[r2SCAN meta-GGA] amorphous Al2O3, As on O's site, mean over sites (remark: the same calculation in HSE06 failed its lab check; a learned potential made the glass): transition level above valence band (+1/0) = 2.11 eV, transition level above valence band (0/-1) = 2.45 eV, transition level above valence band (+1/-1) = 2.28 eV
[r2SCAN meta-GGA] melt-quenched amorphous ZrAlO (atomic ratio Zr:Al:O = 18.2:18.2:63.6), Si replacing Al (SiAl), average over sites (remark: the same calculation in HSE06 failed its lab check; a learned potential made the glass): transition level above valence band (+1/0) = 3.66 eV, transition level above valence band (0/-1) = 3.77 eV, transition level above valence band (+1/-1) = 3.72 eV